First-principles data

InAlSb2 (P-4m2), ε_[100] = -1%, uniaxial
functional: GW (G0W0@LDA)
calculated Eg^dir: 0.945 eV

ScSnGeSbSe5 (P3m1), under biaxial strain of -2% in the (0001) plane
functional: r2SCAN0
calculated Eg^dir: 1.591 eV

MgBi2TiO6 (R-3), under biaxial strain of -1.5% in the (0001) plane
functional: B3LYP
calculated Eg^dir: 4.099 eV

SrSnO2 (P21/m)
functional: rev-vdW-DF2
calculated Eg^dir: 1.790 eV

In3GaSe4 (P3m1), -1% biaxial strain in the (10-10) plane
functional: HSE06@PBE
calculated Eg^dir: 0.852 eV

antifluorite Na2O, applied [001]–[110] shear of +3%
functional: PBEsol
calculated Eg^dir: 1.916 eV

Al4Ga3As7 (R3m), +2.25% shear strain between [1-100] and [0001]
functional: LDA
calculated Eg^dir: 0.577 eV

YScAlN3 (Amm2), external pressure of 8 GPa
functional: PBE0
calculated Eg^dir: 2.259 eV

SnPt3S4Se4 (P2/m)
functional: rVV10
calculated Eg^dir: 0.576 eV

LuNaSSe (I41md), ε_[110] = +1%, uniaxial
functional: PBE0+D3(BJ)-ATM
calculated Eg^dir: 3.580 eV

AlF3 (R-3c), constrained to the FeF3 lattice
functional: r2SCAN
remark: doubtful: a control may not isolate what it is meant to, or may not be quite as described
calculated Eg^dir: 8.066 eV

BaSrHf2O6 (P4/mmm), external pressure of 3 GPa
functional: HSE06@PBE
calculated Eg^dir: 5.699 eV